Simulation summary

GGA-PBE gives PdPb2Zn (space group Pmm2, #25) (remark: doubtful) a mean Fermi velocity ⟨v_F⟩ of 8.280 10⁵ m/s. LDA gives Pb3SnTi2O9 (space group Pmm2) an effective mass of electrons of 0.65 m_0.